When the (112̄0) surface of rhombohedral InBP₂ [R3m, No. 160] (3.6 Å film) is calculated with PBEsol, the surface energy γ is 0.26 J/m^2.
When the (1 0 0) surface of orthorhombic W₂Ti [Fmmm, No. 69] (7.8 Å film) is calculated with PBE (remark: doubtful: it includes the strain energy of another functional's geometry), the surface energy γ is 3.08 J/m^2.
When the (112̄0) surface of rhombohedral In₂CS [R3m, No. 160] (3.8 Å film) is calculated with LDA (remark: doubtful: it includes the strain energy of another functional's geometry), the surface energy γ is 0.81 J/m^2.
When the (1 1 0) surface of beta-strontium disilicide [I4₁/amd, No. 141] (4.7 Å film) is calculated with r2SCAN, the surface energy γ is 0.66 J/m^2.